Calculated properties

When Cu2HgZrSe2Te2 (Fmm2) is calculated with DFT-r2SCAN, the lowest optical phonon frequency at Γ (imaginary shown as negative) is 25.20 1/cm. When ScNb$_{2}$Ru$_{3}$ (P4/mmm, tetragonal) (on the lattice of YNb2Ru3) is calculated with DFT-HSE06, the N(E) within ~0.2 eV of E$_{F}$ is 0.633 states/eV per atom. When ordered Mg$_{0.4}$Cd$_{0.6}$Se (R$\bar{3}$m, rhombohedral) (on the lattice of Mg2Cd3S5) is calculated with r2SCAN+SOC, the computed bandgap is 0.48 eV. We ran DFT-PBEsol on Mg3Hg3Se5Te (P3m1) and found that its volume per atom is 28.4 Å³ per atom. We ran DFT-HSE06 on Mo$_{3}$Co$_{3}$Al$_{2}$ (R32, rhombohedral) (remark: without LO-TO splitting) and found that its highest Γ-point phonon frequency is 335 1/cm. We ran N12 on Y$_{2}$ZrRh$_{3}$ (P$\bar{3}$m1, trigonal) and found that its E$_{f}$ is -0.77 eV/atom. We ran DFT-r2SCAN on Ag$_{5}$In (P$\bar{6}$2m, hexagonal) and found that its volume per atom is 18.0 Å³ per atom. We ran DFT-PBEsol on Ti$_{3}$Pt$_{3}$GeSi$_{2}$ (Imm2, orthorhombic) and found that its E$_{f}$ is -0.96 eV/atom. When Pt2NiGa (P4/mmm) (+6.75% shear strain between [001] and [100]) is calculated with DFT-r2SCAN, the lowest optical phonon frequency at Γ (imaginary shown as negative) is 61.08 1/cm. We ran DFT-r2SCAN on LuAu2In (Fm-3m) and found that its N(E) within ~0.2 eV of E$_{F}$ is 0.391 states/eV per atom, its ⟨v$_{F}$⟩ is 9.336 10⁵ m/s, its Drude ħω_p (rms average over x, y and z) is 6.815 eV and its mean ρ$_{0}$ × λ over crystal directions is 10.94 10⁻¹⁶ Ω m². When TiRh2NiB (P4/mmm) is calculated with r2SCAN+rVV10, the volume per atom is 12.4 Å³ per atom. We ran HISS on HfSe (P6$_{3}$/mmc, hexagonal) (on the lattice of TiSe) (remark: without LO-TO splitting) and found that its highest Γ-point phonon frequency is 294 1/cm. When ordered AlP$_{0.5}$As$_{0.5}$ (P$\bar{4}$m2, tetragonal) (-2% biaxial strain in the (110) plane) is calculated with r2SCAN0, the computed bandgap is 2.85 eV. We ran DFT-PBEsol on ordered ZnS$_{0.4}$Se$_{0.6}$ (I$\bar{4}$m2, tetragonal) and found that its E$_{f}$ is -0.72 eV/atom. When Cr$_{2}$Tl (I4/mmm, tetragonal) is calculated with DFT-r2SCAN, the N(E) within ~0.2 eV of E$_{F}$ is 0.794 states/eV per atom, the ⟨v$_{F}$⟩ is 3.487 10⁵ m/s, the shear modulus (VRH average) is 77.84 GPa, the E$_{VRH}$ is 201.7 GPa, the elastic stiffness coefficient c$_{11}$ is 295.7 GPa and the elastic stiffness coefficient c$_{12}$ is 101.5 GPa. When Ta$_{2}$V$_{3}$Cu (R$\bar{3}$m, rhombohedral) is calculated with DFT-HSE06, the lowest optical phonon frequency at Γ (imaginary shown as negative) is 127.1 1/cm.